Calculated properties

According to PET-OMat-S (machine-learned potential), AlZn2Y4Mg [R-3m] (remark: without LO-TO splitting) has an ω_max(Γ) of 242 cm⁻¹. At the PBEsol level, Ga2Mg6N [Fm-3m] (remark: without LO-TO splitting) shows an ω_max(Γ) of 481 cm⁻¹. At the PBEsol level, CaPd2GeSi [I4mm] (remark: without LO-TO splitting) shows an ω_max(Γ) of 339 cm⁻¹. At the EAM (force field) level, Pt5Al [C2/m] (remark: without LO-TO splitting) shows an ω_max(Γ) of 285 cm⁻¹.